DFT results

According to vdW-DF-C09, monoclinic ordered Ta₀.₇₅Nb₀.₂₅NO [Cm] ((001) in-plane biaxial strain of +2%) has a volume per atom of 13.8 A^3/atom. At the PBEsol level, vanadium dioxide(R) (at 3 GPa) shows a magnetic moment per atom of 0.33 μ_B/atom. According to PBEsol, Ta3NbC4 [Pmm2] (+1.5% uniaxial strain along [001], other dimensions held) has a calculated energy gap of 0.00 eV. According to HSE06, InGa2PAs2 [P3m1] has a calculated energy gap of 0.60 eV. According to PET-OMAD-S (machine-learned potential), trigonal TaNbCN [P3m1] ((0001) in-plane biaxial strain of -2.4%) has a volume per atom of 13.1 A^3/atom. At the EAM (force field) level, monoclinic Co₃Pt₂Ni₃ [Pm] (ε_[010] = +3%, uniaxial) shows a volume per atom of 12.0 A^3/atom. At the PBE level, Rb3Ge3Br2ClI6 [Cm] (+1.5% biaxial strain in the (001) plane, other dimensions held) shows an electron effective mass m* of 0.09 m_0. At the PBEsol level, WRe3B8 [Imm2] (+2.4% biaxial strain in the (001) plane, other dimensions held) shows a calculated energy gap of 0.00 eV.